Calculated properties

## reaction of WF₆ with CH₃CH₂OH to form W(CH₃CH₂O)F₅ and HF in the gas phase
PW6B95-D3(BJ)//ωB97X-D3(BJ) results
remark: the same calculation in ωB97M-V missed its lab check on transition metals' reaction enthalpies
298 K reaction enthalpy: -26.4 kJ/mol

## gas-phase protolysis MoCp2Cl2 + HI → MoCp2ClI + HCl
PW6B95-D3(BJ)//ωB97X-D3(BJ) results
remark: the same calculation in ωB97M-V missed its lab check on transition metals' reaction enthalpies
298 K reaction enthalpy: -26.0 kJ/mol

## bimolecular gas-phase exchange MoH₃Cl₂ + SiH₄ → MoH₄Cl + SiH₃Cl
PW6B95-D3(BJ)//ωB97X-D3(BJ) results
remark: not checked against measurements
298 K reaction enthalpy: 71.7 kJ/mol

## gas-phase conversion of SiH₂I₂ to SiH₂ISiHCl₂ via silylation by SiH₂Cl₂ with release of HI
ωB97M-V//ωB97X-D3(BJ) results
remark: not checked against measurements
298 K reaction enthalpy: 77.1 kJ/mol
Gibbs free energy of reaction at 100 °C and 1 bar: 79.5 kJ/mol
Gibbs free energy of reaction at 200 °C and 1 bar: 80.5 kJ/mol
Gibbs free energy of reaction at 300 °C and 1 bar: 81.5 kJ/mol
Gibbs free energy of reaction at 400 °C and 1 bar: 82.4 kJ/mol

## gas-phase abstraction Al(CH3CH(CH3)O)(CH3)2 + Br → Al(CH3CH(CH3)O)(CH2)(CH3) + HBr
PBE0-D3(BJ)//ωB97X-D3(BJ) results
298 K reaction enthalpy: 45.2 kJ/mol

## the gas-phase protolysis RuOF4 + (CH3)2NNH2 → RuO(CH3N(CH3)NH)F3 + HF
PBE0-D3(BJ)//ωB97X-D3(BJ) results
remark: the same calculation in ωB97M-V missed its lab check on transition metals' reaction enthalpies; spin-contaminated
298 K reaction enthalpy: -156.2 kJ/mol

## the gas-phase ligand exchange Cu(acac)2 + Al(C2H5)3 → Cu(C2H5)(acac) + Al(C2H5)2(acac), acac: acetylacetonate
PW6B95-D3(BJ)//ωB97X-D3(BJ) results
remark: not checked against measurements
298 K reaction enthalpy: -108.5 kJ/mol

## reaction of MoI₄ with H₂O₂ to form Mo(OOH)I₃ and HI in the gas phase
ωB97M-V//ωB97X-D3(BJ) results
remark: this method missed its lab check on transition metals' reaction enthalpies
298 K reaction enthalpy: 0.2 kJ/mol
Gibbs free energy of reaction at 100 °C and 1 bar: -1.1 kJ/mol
Gibbs free energy of reaction at 200 °C and 1 bar: -2.2 kJ/mol
Gibbs free energy of reaction at 300 °C and 1 bar: -3.4 kJ/mol
Gibbs free energy of reaction at 400 °C and 1 bar: -4.9 kJ/mol

## bimolecular gas-phase exchange SnH₃(CH₃) + BH₃ → SnH₄ + BH₂CH₃
r2SCAN-D4//ωB97X-D3(BJ) results
remark: not checked against measurements
298 K reaction enthalpy: -38.4 kJ/mol

## the gas-phase ligand exchange SiBr4 + Ga(CH3)3 → SiBr3CH3 + Ga(CH3)2Br
PBE0-D3(BJ)//ωB97X-D3(BJ) results
remark: not checked against measurements
298 K reaction enthalpy: -99.7 kJ/mol

## reaction of Nb(CH₃)₃Cl₂ with CH₃OH to form Nb(CH₃O)(CH₃)₃Cl and HCl in the gas phase
CCSD(T)//ωB97X-D3(BJ) results
remark: the same calculation in ωB97M-V missed its lab check on transition metals' reaction enthalpies
298 K reaction enthalpy: -17.8 kJ/mol

## the gas-phase protolysis WOCl4 + CH3CH(CH3)OH → WO(CH3CH(CH3)O)Cl3 + HCl
PBE0-D3(BJ)//ωB97X-D3(BJ) results
remark: the same calculation in ωB97M-V missed its lab check on transition metals' reaction enthalpies
298 K reaction enthalpy: -35.0 kJ/mol

## the gas-phase protolysis MoH2(O)Cl2 + H2 → MoH3(O)Cl + HCl
PW6B95-D3(BJ)//ωB97X-D3(BJ) results
remark: the same calculation in ωB97M-V missed its lab check on transition metals' reaction enthalpies
298 K reaction enthalpy: 81.4 kJ/mol

## reaction of SnCl₂ with CH₃SH to form Sn(CH₃S)Cl and HCl in the gas phase
r2SCAN-D4//ωB97X-D3(BJ) results
298 K reaction enthalpy: 30.8 kJ/mol

## bimolecular gas-phase exchange WOF₄ + TiCl₄ → WOClF₃ + TiCl₃F
PBE0-D3(BJ)//ωB97X-D3(BJ) results
remark: not checked against measurements
298 K reaction enthalpy: 0.2 kJ/mol

## reaction of Ta(OH)₂Cl₃ with H₂O to form Ta(OH)₃Cl₂ and HCl in the gas phase
PW6B95-D3(BJ)//ωB97X-D3(BJ) results
remark: the same calculation in ωB97M-V missed its lab check on transition metals' reaction enthalpies
298 K reaction enthalpy: 3.0 kJ/mol